First-principles data

LDA run on palladium telluride Pd13Te3 [Fd-3m, no. 227], Br_Te (site 2 of 2), 1 in every 6 substituted (remark: doubtful: it includes the strain energy of another functional's geometry) finished: substitution energy E_sub = 1.22 eV
PBEsol run on Y6In2C [Fm-3m], P substituting for C, 1 in 4 finished: substitution energy E_sub = -0.69 eV
r2SCAN run on Rh6B2Sn3Bi2 [P-62m, no. 189], Ag_Rh, 1 in every 12 substituted finished: substitution energy E_sub = 1.84 eV
PET-OMat-S (machine-learned potential) run on ordered Cd0.2Hg0.8Se0.4Te0.6 [F222, no. 22], Bi_Te (next to 4 Hg), 1 in every 9 substituted finished: substitution energy E_sub = 1.05 eV
PET-OMat-S (machine-learned potential) run on titanium palladium silicide TiPdSi [Pnma, no. 62], As_Si, 1 in every 16 substituted finished: substitution energy E_sub = 0.19 eV
SOGGA run on ordered FeGa0.25Al0.75 [Pmmm, no. 47], Os_Fe (next to 8 Al), 1 in every 16 substituted (remark: doubtful: it includes the strain energy of another functional's geometry) finished: substitution energy E_sub = 0.17 eV
HSE06 run on B6As5Sb [Pm, no. 6], Ga_B (site 6 of 6), 1 in every 24 substituted finished: substitution energy E_sub = 0.64 eV
MACE-MPA-0 (machine-learned potential) run on α-Li2O, P_O, 1 in every 16 substituted finished: substitution energy E_sub = 6.66 eV